Calculated properties

Ca₂Ir₃Si [R3̄m, no. 166] was studied in TASK, where its DOS within ~0.4 eV of EF equals 0.508 states/eV per atom.

Within HSE06, a neutral Pt-on-Ga antisite defect in VPtGa [Cmcm, no. 63] (periodic cell with 24 atoms) is found to have a DOS within ~0.4 eV of EF of 0.292 states/eV per atom, a net spin magnetisation per cell of 0.000 Bohr magnetons and a largest single-site spin moment (m_max) of 2.148 Bohr magnetons.

Sr substituting for Ba (next to 2 Pt and 1 S) in Ba8Pt3S [R-3m] (12.5% Sr) was studied in HSE06, where its DOS within ~0.4 eV of EF equals 0.589 states/eV per atom.

Within PBEsol, a P atom occupying an O lattice site in Ti₆O [C2/m, no. 12] (1 in every 4 substituted) is found to have a DOS within ~0.4 eV of EF of 0.931 states/eV per atom.

Within HSE06, a neutral Ru vacancy (next to 4 Al and 4 Ti) in Ti₂TaRu₆Al₃ [P3̄m1, no. 164] (periodic cell with 36 atoms) is found to have a DOS within ~0.4 eV of EF of 0.356 states/eV per atom.

Within r²SCAN, ZrCo₅ [F4̄3m, no. 216] is found to have a DOS within ~0.4 eV of EF of 1.038 states/eV per atom, a spin polarisation in the vicinity of the Fermi level of -62.37 % and a largest single-site spin moment (m_max) of 1.897 Bohr magnetons.

Mg2Rh5B2Ge [P4/mbm] was studied in HSE06, where its DOS within ~0.4 eV of EF equals 0.147 states/eV per atom.

MoPtNi₄ [F4̄3m, no. 216] was studied in MS0, where its DOS within ~0.4 eV of EF equals 0.971 states/eV per atom.

Within revTPSS, W substituting for Si (site 2 of 2) in Pd2Si [P31m] (1 in 9) is found to have a DOS within ~0.4 eV of EF of 0.247 states/eV per atom.

Substitutional Sb in Co [Fm3̄m, no. 225] (1 in every 27 substituted) was studied in r²SCAN, where its DOS within ~0.4 eV of EF equals 0.796 states/eV per atom, its spin polarisation in the vicinity of the Fermi level equals -65.69 %, its net spin magnetisation per cell equals 47.18 Bohr magnetons and its largest single-site spin moment (m_max) equals 1.957 Bohr magnetons.

Al substituting for Zn in HfIr2Zn [Fm-3m] (1 in 8) was studied in HSE06 (remark: doubtful), where its DOS within ~0.4 eV of EF equals 0.259 states/eV per atom.

CoCuIn₂ [P4/mmm, no. 123] was studied in r²SCAN+rVV10, where its DOS within ~0.4 eV of EF equals 0.373 states/eV per atom and its largest single-site spin moment (m_max) equals 1.124 Bohr magnetons.

Within N12, Sc3FeC3 [Cmcm] is found to have a DOS within ~0.4 eV of EF of 0.642 states/eV per atom, a spin polarisation in the vicinity of the Fermi level of 0.77 % and a largest single-site spin moment (m_max) of 0.378 Bohr magnetons.

Within MS0, Re substituting for Ti in corundum-type Ti2O3 [R-3c] (1 in 16) is found to have a DOS within ~0.4 eV of EF of 0.377 states/eV per atom.

Within HSEsol, Zr₄CuSe₄S₄ [F4̄3m, no. 216] is found to have a DOS within ~0.4 eV of EF of 0.261 states/eV per atom.

Within HSE06, Re substituting for Mo (site 2 of 3) in Hf3Nb2Mo3C4 [P3m1] (1 in 12) (remark: doubtful: the cells may differ in a second way, such as a distortion that only some of them made, so their differences needn't come from the stated change) is found to have a DOS within ~0.4 eV of EF of 0.513 states/eV per atom.

Within r²SCAN, a neutral Mn vacancy (7-fold site) in MnSe [R3̄m, no. 166] (periodic cell with 24 atoms) (remark: not the ground state; doubtful: the average over energy may be far from the value at the Fermi level itself, and can even change the other way) is found to have a DOS within ~0.4 eV of EF of 0.454 states/eV per atom.

Co₅Ni₂Ga [Amm2, no. 38] was studied in PBEsol, where its DOS within ~0.4 eV of EF equals 1.046 states/eV per atom, its spin polarisation in the vicinity of the Fermi level equals -53.52 % and its largest single-site spin moment (m_max) equals 1.692 Bohr magnetons.

A Ta atom occupying a Hf lattice site (6-fold site) in Ti2Ni-type Hf₂Rh (1 in every 16 substituted) was studied in HSE06, where its DOS within ~0.4 eV of EF equals 0.635 states/eV per atom.

Within r²SCAN, Cu₃Ge [P6₃/mmc, no. 194] (remark: doubtful) is found to have a DOS within ~0.4 eV of EF of 0.259 states/eV per atom.

NiCu₂Zn₃ [P3̄m1, no. 164] was studied in PBEsol, where its DOS within ~0.4 eV of EF equals 0.349 states/eV per atom.

Hf₂Au₈Zn [Immm, no. 71] was studied in N12, where its DOS within ~0.4 eV of EF equals 0.337 states/eV per atom.

Within HISS, a Cd atom occupying an In lattice site in ordered Ag₃In₀.₅Al₀.₅ [R3̄, no. 148] (1 in every 4 substituted) is found to have a DOS within ~0.4 eV of EF of 0.235 states/eV per atom.

A neutral Mo vacancy in Mo2Si [I4/mcm] (24-atom cell) was studied in HISS, where its DOS within ~0.4 eV of EF equals 0.439 states/eV per atom.